First-principles data

The band of the symmetric Si-H stretch of SiH2 bonded to I and N (one mode per cell) at the reacting site after the step N-H* + SiH2I2 → N-SiH2I* + HI on β-phase Si3N4 (0001) surface with areal densities of 6.0 NH2/nm² and 6.0 NH/nm² (1.5 nm² cell) was studied in rev-vdW-DF2 (remark: the product may have lower forms), where its mean internuclear distance r of the bonds taking part in the stretch equals 1.491 angstrom. The band of the Ge-H stretch of GeH bonded to three Ge (2 modes per cell) at the reacting site after the step AsH3(g) → AsH2* + H* (at two bonded surface atoms (bare Ge and bare Ge)) on otherwise H-passivated (110) surface of Ge (1.4 nm² cell) was studied in GGA-PBEsol (remark: the product may have lower forms), where its mean internuclear distance r of the bonds taking part in the stretch equals 1.553 angstrom. Within GGA-PBEsol, the band of the Si-H stretch of SiH bonded to three Si (2 modes per cell) at the reacting site before the step Si2H6(g) → SiH3* + SiH3* (at two bonded surface atoms (bare Ge and bare Ge)) on otherwise H-passivated (110) surface of Si (1.3 nm² cell) is found to have a mean internuclear distance r of the bonds taking part in the stretch of 1.510 angstrom. Within GGA-PBEsol, the band of the Si-O stretch of OH bonded to Si (mixed with the motion of the slab's own bonds; one mode per cell) at the reacting site before the step O-H* + SiMe3(NMe2) → O-SiMe3* + HNMe2 on dried amorphous SiO2, with strained, exposed Si and 1.4 free OH per nm² (1.5 nm² cell) (remark: one small patch, and a learned potential made the glass) is found to have a mean internuclear distance r of the bonds taking part in the stretch of 1.630 angstrom. The band of the symmetric Si-C stretch of CH3 bonded to Si (one mode per cell) at the reacting site after the step O-H* + SiMe3(NMe2) → O-SiMe3* + HNMe2 on hydroxylated monoclinic HfO2(-111), with 2.3 terminal OH and 2.3 bridging OH per nm² (1.3 nm² cell) was studied in r2SCAN+rVV10 (remark: the product may have lower forms), where its mean internuclear distance r of the bonds taking part in the stretch equals 1.866 angstrom and its Cartesian IFC between the bonded atoms in the bond direction equals 14.9 eV/Å².